Formula; Case; Method; Remark; Result
clean (111) facet of Cu; "reaction Ru(EtCp)2 → C14H17Ru* + H* (by C-H scission; Ru(EtCp)2 = bis(ethylcyclopentadienyl)ruthenium) at a full inhibitor layer of 1,2,4-triazole (bound by triazole → C2H2N3* + ½ H2; 5.4 per nm²), less one molecule per cell,, 1.48 nm² supercell"; r²SCAN+rVV10; "an unconfirmed saddle; the inhibitors move aside, over an unknown barrier"; "Bader charge of the reacting Cu atom at the transition state 0.23 e; Bader charge of the reacting C atom at the transition state -0.21 e; Bader charge of the reacting H atom at the transition state -0.15 e"
amorphous HfO2 with 6.7 OH sites per square nanometer on which Ru(dmbd)(CO)3 has released CO to leave adsorbed Ru(dmbd)(CO)2; reaction Ru(dmbd)(CO)2* + H2 → RuH(CO)2(dmbd·H)*, cell footprint 1.19 nm², gas pressure set to 10 Pa; transition-state theory on r²SCAN+rVV10; "not checked against measurements; one patch of a glass that a learned potential made; the precursor's own reaction is doubtful"; "log10 of the net rate per site in s⁻¹, ignoring competing reactions (150 °C) -15.3; log10 of the net rate per site in s⁻¹, ignoring competing reactions (250 °C) -11.9; log10 of the net rate per site in s⁻¹, ignoring competing reactions (350 °C) -9.6; log10 of the net rate per site in s⁻¹, ignoring competing reactions (450 °C) -8.1"
clean (0001) facet of Ru; "reaction Hf(NMe2)4 → Hf(NMe2)3* + NMe2* (Hf(NMe2)4 = tetrakis(dimethylamido)hafnium) at a full inhibitor layer of 1,2-ethanedithiol (bound by ethanedithiol → C2H5S2* + ½ H2; 3.2 per nm²), less one molecule per cell,, cell footprint 1.57 nm², gas pressure set to 10 Pa"; transition-state theory on optB88-vdW//r²SCAN+rVV10; "not checked against measurements; an unconfirmed saddle; the inhibitors move aside, over an unknown barrier; with estimated vibrations"; log10 of the rate constant of the reaction from the adsorbed state in s⁻¹ (250 °C) -1.6
(101) surface of α-cristobalite SiO2 with an areal chlorine density of 4.9 nm⁻²; reaction Cl* + Hf(MeCp)2Me(OMe) → OMe* + Hf(MeCp)2MeCl (Hf(MeCp)2Me(OMe) = methoxo(methyl)bis(methylcyclopentadienyl)hafnium), cell footprint 1.63 nm², gas pressure set to 10 Pa; transition-state theory on r²SCAN+rVV10; "this method missed its lab check on sticking probabilities; a higher saddle may lie on the way; an unconfirmed saddle; from a constrained structure, not a true saddle"; "log10 of the net rate per site in s⁻¹, ignoring competing reactions (150 °C) -8.3; log10 of the net rate per site in s⁻¹, ignoring competing reactions (250 °C) -7.6; log10 of the net rate per site in s⁻¹, ignoring competing reactions (350 °C) -7.0; log10 of the net rate per site in s⁻¹, ignoring competing reactions (450 °C) -6.6"
bare TiN(100); "reaction MoCl5 → MoCl4* + Cl* at a full inhibitor layer of phenol (bound by phenol → C6H5O* + ½ H2; 5.6 per nm²), less one molecule per cell,, 1.78 nm² cell"; r²SCAN+rVV10; "not checked against measurements; the top may be a constrained point on the way into the layer"; "transition-state energy (relative to the separated reactants) -0.28 eV; shift of the transition-state energy by the inhibitor (inhibited less uninhibited surface, each at its best site) 5.35 eV"
clean (110) facet of W; "reaction Hf(MeCp)2Me2 → Hf(MeCp)Me2* + MeCp* (Hf(MeCp)2Me2 = dimethylbis(methylcyclopentadienyl)hafnium) at a full inhibitor layer of aniline (bound by aniline → C6H6N* + ½ H2; 2.7 per nm²), cell footprint 1.48 nm², gas pressure set to 10 Pa"; transition-state theory on r²SCAN+rVV10; "not checked against measurements; from a constrained structure, not a true saddle; the inhibitors move aside, over an unknown barrier; with estimated vibrations"; "log10 of the prefactor of the reaction from the adsorbed state in s⁻¹ (250 °C) 11.3; log10 of the rate constant of the reaction from the adsorbed state in s⁻¹ (250 °C) -42.3"